DFT-HSE06 run on Au3InSbBi (P2_1/m, monoclinic), (100) slab, 14.8 Å film (remark: doubtful: it includes the strain energy of another functional's geometry) finished: γ_surf = 0.4 J m⁻²
PET-OMat-S (machine-learned potential) run on W2Mo (Cmcm, orthorhombic), (001) slab, 11.1 Å film finished: γ_surf = 3.1 J m⁻²
DFT-PBEsol run on Cu2SnS3 (Imm2, orthorhombic), (010) slab, 11.4 Å film finished: γ_surf = 0.4 J m⁻²
PET-MAD-S 1.6 (machine-learned potential) run on SrCoO6At (P312), (11-20) surface, 5.2 Å film finished: γ_surf = 0.8 J m⁻²
HISS run on Ir2Rh (Immm, orthorhombic), (001) slab, 8.1 Å film (remark: doubtful: it includes the strain energy of another functional's geometry) finished: γ_surf = 3.7 J m⁻²
DFT-r2SCAN run on MgHgTe2 (I-42d), (110) surface, 11.4 Å film finished: γ_surf = 0.3 J m⁻²
r2SCAN+rVV10 run on RbLi2YCl6 (R-3, rhombohedral), (11-20) slab, 13.0 Å film finished: γ_surf = 0.3 J m⁻²
DFT-HSE06 run on MgNbRuAl (F-43m, cubic), (110) slab, 8.8 Å film (remark: doubtful: it includes the strain energy of another functional's geometry) finished: γ_surf = 2.1 J m⁻²
PBEsol+D3(BJ) run on SrBiO2Br (P2_1/m, monoclinic), (010) slab, 6.4 Å film (remark: doubtful: it includes the strain energy of another functional's geometry) finished: γ_surf = 0.8 J m⁻²
DFT-PBEsol run on ordered Cd0.5Hg0.5S0.5Se0.5 (Pmn2_1, orthorhombic), (100) slab, 6.3 Å film finished: γ_surf = 0.3 J m⁻²
DFT-HSE06 run on VHf2TaC4 (R-3m, rhombohedral), (11-20) slab, 4.7 Å film (remark: doubtful: it includes the strain energy of another functional's geometry) finished: γ_surf = 3.7 J m⁻²
BEEF-vdW run on Pt, (311) slab, 7.1 Å film finished: γ_surf = 1.8 J m⁻²; vs expt.: Pt (Fm-3m): mean surface energy = 2.28 J/m² (solid at melting point)